First-principles data

Formula & Symmetry & System & Method & Remark & Result \\
\hline
one C atom on free-standing graphene with a divacancy whose 4 rim atoms are replaced by N and O in turn & - & - & r²SCAN+rVV10 & barely checked against measurements; a lower state that displaces an atom of the sheet isn't counted & binding energy E$_{b}$ at the lowest-energy site (with respect to the isolated atom, positive for binding) 3.11 eV; energy of the deepest site relative to adsorption on the pristine sheet -2.10 eV \\
reaction Rh(acac)(cod)* → Rh(CH3C(O)CHC(CH2)O)(cod)* + H* on Rh(211) precovered with 4.5 Si per nm² & - & 1.78 nm² cell, acac: acetylacetonate, cod: 1,5-cyclooctadiene & rev-vdW-DF2 & this method missed its lab check on clean surfaces' barriers; the clean surface was searched harder than the layer; it binds differently on the clean surface & coverage-induced shift of the transition-state energy from its clean-surface value, both relative to the gas phase 0.57 eV \\
W at the coincidence interface of Rh(111) with Ta-terminated WC-type TaN(0001) & - & one solute atom per 1.00 nm², matched at 16:13 surface cells, rotated by 13.9°, TaN strained by 1.5% and 1.5% & DFT (r2SCAN) & not checked against measurements; an idealized interface, with no sites tried inside the TaN & lowest segregation energy, referenced to a substitutional site in bulk Rh (negative values favour segregation) 0.22 eV \\
protonolysis reaction HfCl$_{4}$(g) + CH$_{3}$SH(g) → Hf(CH$_{3}$S)Cl$_{3}$(g) + HCl(g) & - & - & r²SCAN-D4//ωB97X-D3(BJ) & the same calculation in ωB97M-V missed its lab check on activation energies; the saddle lies below the separated products & Δ‡H at 298 K (singlet PES, referenced to separated reactants) 45.5 kJ/mol \\
reaction Ni(iPr-dad)2* → Ni(iPr-dad)* + iPr-dad* on Al/Ni-terminated NiAl(110) precovered with 12.2 Al per nm² & - & 1.64 nm² cell, iPr-dad: 1,4-diisopropyl-1,4-diazabutadiene & harmonic transition-state theory on optB88-vdW//rev-vdW-DF2 & the same calculation in rev-vdW-DF2 missed its lab check on clean surfaces' barriers; the barrier may be too high, as the path starts above the reactants' lowest state; no saddle was found on the path; may be too fast, as any rise to the separated fragments isn't counted & log10 of the forward rate coefficient in s⁻¹ at 200 °C -2.8; log10 of the forward rate coefficient in s⁻¹ at 300 °C 0.1; log10 of the forward rate coefficient in s⁻¹ at 400 °C 2.2; log10 of the reactive sticking coefficient at 300 °C -6.6 \\
tetragonal (P42/nmc) Hf0.5Zr0.5O2 with Sn on 6.25% of the cation sites & - & clamped to the polar phase's (111) plane at -2% biaxial strain, in its own lowest orientation, one quasi-random Hf15Zr15Sn2O64 cell & DFT (r2SCAN) & not checked against measurements; the tetragonal cell is distorted, and is tetragonal only on average & average high-frequency dielectric constant ε$_{∞}$ 4.72 \\
IrAl$_{3}$ & #194 & Na3As-type structure, in shear on (0001) along [-12-10], other stresses relaxed & DFT (r2SCAN) & past the first instability in r2SCAN & lowest phonon frequency at 21% shear strain (small-supercell wavevectors, translational modes excluded, negative if imaginary) 1.47 THz; lowest phonon frequency at 24.5% shear strain (small-supercell wavevectors, translational modes excluded, negative if imaginary) 1.12 THz; lowest phonon frequency at 28% shear strain (small-supercell wavevectors, translational modes excluded, negative if imaginary) -0.61 THz \\
layered hexagonal (held flat) AlN with Li on 4.17% of the cation sites and Hf on 8.33% of the cation sites & - & stress-free, one quasi-random Al42Hf4Li2N48 cell & HSE06 on r²SCAN+rVV10 geometries & not checked against measurements & energy relative to the wurtzite phase 153.1 meV per formula unit \\
Co interstitial in a-Y$_{2}$O$_{3}$ & - & charge +1, Fermi level at mid-gap, mean over cells' lowest sites & DFT (r2SCAN) & not checked against measurements; a learned potential made the glass; the glass settled further in some cells & dissolution energy relative to bulk Co 0.71 eV; E$_{sol}$ (ref. free Co atom) -3.92 eV \\
wolfram (W) & #223 & solute Ag atoms & optB86b-vdW on r²SCAN geometries & the same calculation in r2SCAN missed its lab check on differences between solutes & activation energy for vacancy-mediated diffusion at equilibrium, referenced to the most stable site 6.22 eV \\
ceria (CeO2) & Fm-3m & interstitial Pd & r²SCAN with HSE06 band edges & a lower state may be missing; a further charge may be stable & maximum stable charge state, q$_{max}$ 4 e; lowest charge state that is stable -1 e \\
amorphous SiO2 on monolayer MoS2 & - & Si atom (bonded to 4 O at 1.55 to 1.66 Å; 1.6 Å from the defect's centre; 2.4 Å into the amorphous SiO2 from the interface) at an O dangling bond (backed by one Si) (charge -1; 1.5 Å into the amorphous SiO2 from the interface) in a stack & HSE06 on HSE06+D3(BJ) geometries & one small model of the interface & IAO partial charge on Si in the ground state 1.77 e \\
gas-phase dissociative electron attachment e⁻ + Ga(NH2)(NHtBu)2 → Ga(NHtBu)2 + NH2⁻ & - & - & B2GP-PLYP-D3(BJ)//ωB97X-D3(BJ) & not checked against measurements & thermodynamic threshold energy at 0 K 3.11 eV \\
oxygen vacancy (V_O) close to the interface between amorphous Al$_{2}$O$_{3}$ and amorphous SiO$_{2}$ & - & 0.9 Å into the amorphous SiO2 from interface 1, total charge 0, reaction: Si-Si + H2O → Si-OH + H-Si & HISS & one path at one site in one model; an end point may not be fully relaxed; more than one step, with one saddle converged; not checked against measurements & forward energy barrier 2.15 eV \\
free-standing 2H-WS$_{2}$ monolayer containing Se_S next to V_S in the opposite S sublayer & - & - & rev-vdW-DF2 & not checked against measurements & neutral-defect formation energy with μ_Se from solid Se and μ_S from α-S 3.50 eV \\
migration of H atoms through the bulk copper lattice & - & - & RPBE+D4 & the same calculation in r2SCAN missed its lab check & diffusion barrier of interstitial H 0.44 eV \\
IrSi & Pnma & dissolved W, rich limits set by the pure elements or spontaneous vacancies, ignoring other compounds & PBEsol on r²SCAN geometries & not checked against measurements & activation energy for interstitial diffusion at equilibrium under Ir-rich conditions, referenced to the most stable site 3.88 eV; activation energy for interstitial diffusion at equilibrium under Si-rich conditions, referenced to the most stable site 4.89 eV \\
indium monophosphide (InP) & - & Bi-for-In substitution, net spin 0 μB at charge +2 and 1 μB at charge +1 & DFT (r2SCAN) & - & mass-weighted displacement ΔQ between charge states +2 and +1 1.50 amu^½ Å; maximum displacement of any atom between the q = +2 and q = +1 geometries 0.07 Å \\
interstitial H near the pseudomorphic Al$_{0.25}$Ga$_{0.75}$As/GaAs(001) interface & - & 2.8 Å into the Al0.25Ga0.75As from interface 1, bonded to 1 As + 1 Ga at charge +1, bonded to 1 Al at charge -1 & hybrid DFT (HSE06) & one site in one model; its depth differs with its charge; this method missed its lab check & effective Hubbard correlation energy U of the defect at charge 0 -1.10 eV \\
ZnInGaO4 & R3m & Gd on Zn's site, ordered model, charge +1, no free-carrier scattering, 1e20 defects/cm³ & HSE06 (partly with r²SCAN force constants) + T-matrix and Boltzmann transport & the same calculation in r2SCAN missed its lab check on dopants that give free carriers; the real, disordered material conducts heat much less well & mean phonon-defect scattering rate at 0.5 THz (mass perturbation only) 0.010 ns⁻¹; mean phonon-defect scattering rate at 1 THz (mass perturbation only) 0.21 ns⁻¹; mean phonon-defect scattering rate at 1.5 THz (mass perturbation only) 1.7 ns⁻¹; mean phonon-defect scattering rate at 2 THz (mass perturbation only) 12 ns⁻¹; mean phonon-defect scattering rate at 3 THz (mass perturbation only) 39 ns⁻¹; mean phonon-defect scattering rate at 4 THz (mass perturbation only) 46 ns⁻¹ \\
additional Cl atom in a-Ir$_{45}$Ta$_{55}$ & - & in one cell, at the most stable site, with nearby atoms Ta 2.41, Ta 2.42, Ta 2.49, Ta 2.52, Ta 2.52, Ta 2.69 Å away, without zero-point energy & PBEsol on rescaled r²SCAN geometries & not checked against measurements; the glass itself settled at a site, which makes this unsure; a most stable site has a host atom moved to another place, and a lower one may have been missed; a learned potential made the glass & dissolution energy per atom from gaseous Cl$_{2}$ at the most stable site 0.25 eV \\
4H-carborundum & - & Mg–Ti complex (Mg$_{\mathrm{Si}}$–Ti$_{\mathrm{Si}}$), 4H polytype, charge 0, spin 1, on the quasi-cubic site of Si and the quasi-cubic site of Si, about C1 symmetry, nucleus: Mg with 4 C at 2.04 to 2.14 Å, part of the defect, 2.14 Å from the atom with the most spin & PBEsol on HSE06 geometries & the ground state is unsure & ²⁵Mg NQCC -9.89 MHz; Voronoi atomic spin population ρ 0.083 electrons \\
gas-phase protolysis ScCp2Cl + HCOOH → Sc(HCOO)CpCl + CpH & - & - & ωB97X-D3(BJ) & - & first reactant's reacting Sc–C bond length 2.44 Å; Mayer bond order of the first reactant's reacting scandium–carbon bond 1.82; Hirshfeld stockholder charge of the first reactant's scandium atom 0.44 e; length of the reacting H–O bond in the second reactant 0.97 Å; second-reactant Mayer bond order for the H–O bond that undergoes reaction 0.95 \\
aqueous cleavage of the Si-Si bond of Si(OH)2-Si on an edge of a ten-atom cage cut from silicon and capped with H, as on a (100) face (a cluster model of silicon) by acid hydrolysis with H3O⁺ & - & 3 further explicit waters, etchant at 1 mol/L, direct path with no adduct & r²SCAN-D4/SMD//B3LYP-D4 & this method missed its lab check; probably too high, as the hydronium must stay beside the bond & activation free energy at 25 °C (largest rise from the reactants or any earlier minimum) 115.9 kJ/mol; lg(k/s⁻¹) per bond from Eyring theory at 25 °C and c(etchant) = 1 mol/L -7.5 \\
Ti5Si3 & P63/mcm & F migration by the interstitial mechanism & DFT (r2SCAN) & not checked against measurements & [001] migration barrier ΔE$_{mig}$ without zero-point vibrational energy (ZPVE) 1.87 eV; [001] migration barrier ΔE$_{mig}$ including zero-point vibrational energy (ZPVE) 1.87 eV \\
hydroxylated α-Al$_{2}$O$_{3}$(0001) surface with 15.3 bridging OH groups per nm² & - & band of the O-H stretch of hydrogen-bonded OH bonded to two Al (the lower in wavenumber of 2 such; one mode per cell) at the reacting site after the step O-H* + Si(nPr)Cl3 → O-Si(nPr)Cl2* + HCl, 1.4 nm² cell & r²SCAN+rVV10 & such values missed their lab check in r2SCAN+rVV10; the product may have lower forms & harmonic frequency 3684 1/cm; harmonic frequency ω of the deuterated analog (D for H) 2682 1/cm \\
α-quartz SiO$_{2}$(0001) surface bearing 9.7 F/nm², after uptake of 1.4 HF/nm² & - & 1.44 nm² cell & r²SCAN+rVV10 & a rebuilt layer, which a real surface needn't reach; from a provisional projection & pre-modification mean ICOHP of the back bonds to O that survive, at surface Si that becomes bonded to 1 added F -9.15 eV; mean ICOHP of remaining silicon–oxygen back bonds after the modification at surface Si attached to 1 added F -9.26 eV \\
CH3OH adsorbed on Ru(0001) precovered with 2.9 CH2CHCH2 per nm² & - & 1.02 nm² cell & RPBE//rev-vdW-DF2 & the same calculation in rev-vdW-DF2 missed its lab check on clean surfaces; it binds differently on the clean surface & E$_{ads}$ − E$_{ads}$(clean surface), positive if weaker 0.13 eV \\
non-crystalline In-Ga oxide of metal composition In:Ga = 2:1 & - & O atom (bonded to 2 In and 1 Ga; 3.94 Å from the defect) at an O vacancy holding one H (charge +1; as H on metal; the missing O was bonded to 4 In; nearest metals In at 2.1 Å, In at 2.1 Å, In at 2.4 Å, In at 2.5 Å and Ga at 3.4 Å) & HSE06 on r²SCAN geometries & such values missed their lab check; a learned potential made the glass & C_Q (e²qQ/h) of ¹⁷O 5.50 MHz \\
cubic yttrium sesquioxide & #206 & N–N complex (N$_{\mathrm{O}}$–N$_{\mathrm{O}}$), charge +4, C1 symmetry, local vibrational mode: the only one, mainly a stretch of N-N & DFT (r2SCAN) & - & mode kinetic energy fraction on one of the two defect N atoms 0.50; mode kinetic energy fraction on the second of the defect's two N atoms 0.50; vibration angle from a ⟨100⟩ direction for one of the two defect N atoms 19 ° \\
cubic SrTiO3 & Pm-3m & Ag on Ti's site & hybrid DFT (HSE06) & a further charge may be stable & maximum stable charge state, q$_{max}$ 1 e; lowest charge state that is stable -3 e \\
SnF$_{4}$ (001) surface & - & ligand transfer F* + GeCl4 → Cl* + GeFCl3, which hands Cl to a top Sn atom (originally bonded to 6 F), 1.65 nm² cell & transition-state theory on HSE06-D3(BJ)//r²SCAN+rVV10 & r2SCAN+rVV10 missed its lab check on barriers & log10 of the rate of passing over the activation barrier in s⁻¹ per available site, gas reactant at 1 Torr, 150 °C -8.4; log10 of the rate of passing over the activation barrier in s⁻¹ per available site, gas reactant at 1 Torr, 250 °C -6.7; log10 of the rate of passing over the activation barrier in s⁻¹ per available site, gas reactant at 1 Torr, 350 °C -5.6; log10 k$_{ads}$→TS (s⁻¹) at 150 °C, adsorbed state as reactant -0.5; log10 k$_{ads}$→TS (s⁻¹) at 250 °C, adsorbed state as reactant 1.8; log10 k$_{ads}$→TS (s⁻¹) at 350 °C, adsorbed state as reactant 3.4 \\